crystal; system; theory; remark; E_vac offset change vs. undoped film (P+ face minus P− face) [eV]
free-standing Hf0.5Zr0.5O2 slab (parent phase: polar orthorhombic Pca21, orientation: (001), cation layers: 6); polar axis c, Hf and Zr in alternate planes, 1×2 cell, with 2 × (OH⁻ added on the positive face and H⁺ added on the negative face), doped with 2 Gd for Hf and 1 O vacancy per 53 Å² cell, dopants in the middle layers; PBEsol on r2SCAN+rVV10 geometries; "not checked against measurements; the doped film is only metastable; sensitive to the arrangement of H; its sign can depend on which middle layer the dopants took"; 0.19
free-standing Hf0.5Zr0.5O2 slab (parent phase: polar orthorhombic Pca21, orientation: (001), cation layers: 6); polar axis c, Hf and Zr in alternate planes, 1×2 cell, with 2 × (OH⁻ added on the positive face and H⁺ added on the negative face), doped with 2 La for Hf and 1 O vacancy per 53 Å² cell, dopants in the outermost cation layer at the polarization's negative face; r2SCAN+rVV10; "not checked against measurements; sensitive to the arrangement of H"; 0.34
free-standing ZrO2 slab (parent phase: polar orthorhombic Pca21, orientation: (001), cation layers: 6); polar axis c, 1×2 cell, with 2 × (OH⁻ added on the positive face and H⁺ added on the negative face), doped with 1 Si for Zr per 53 Å² cell, dopants in the middle layers; PBEsol on r2SCAN+rVV10 geometries; "not checked against measurements; sensitive to the arrangement of H; its sign can depend on which middle layer the dopants took"; 0.87
free-standing HfO2 slab (parent phase: polar orthorhombic Pca21, orientation: (001), cation layers: 6); polar axis c, 1×2 cell, with 2 × (OH⁻ added on the positive face and H⁺ added on the negative face), doped with 1 Ce for Hf per 52 Å² cell, dopants in the outermost cation layer at the polarization's negative face; r2SCAN+rVV10; "not checked against measurements; sensitive to the arrangement of H"; -0.54
free-standing HfO2 slab (parent phase: polar orthorhombic Pca21, orientation: (001), cation layers: 6); polar axis c, 1×2 cell, with 2 × (OH⁻ added on the positive face and H⁺ added on the negative face), doped with 2 La for Hf and 1 O vacancy per 52 Å² cell, dopants in the outermost cation layer at the polarization's negative face; r2SCAN+rVV10; "not checked against measurements; includes a lasting rearrangement of the host; sensitive to the arrangement of H"; 0.43
a free-standing (001) film of 6 cation layers cut from polar orthorhombic (Pca21) HfO2; polar axis c, 1×2 cell, with 2 × (OH⁻ added on the positive face and H⁺ added on the negative face), doped with 1 Ti for Hf per 52 Å² cell, dopants in the outermost cation layer at the polarization's positive face; LDA on r2SCAN+rVV10 geometries; "not checked against measurements; sensitive to the arrangement of H"; -0.11
free-standing HfO2 slab (parent phase: polar orthorhombic Pca21, orientation: (001), cation layers: 6); polar axis c, 1×2 cell, with 2 × (OH⁻ added on the positive face and H⁺ added on the negative face), doped with 1 Be for Hf and 1 O vacancy per 52 Å² cell, dopants in the outermost cation layer at the polarization's positive face; LDA on r2SCAN+rVV10 geometries; "not checked against measurements; includes a lasting rearrangement of the host; sensitive to the arrangement of H"; 0.18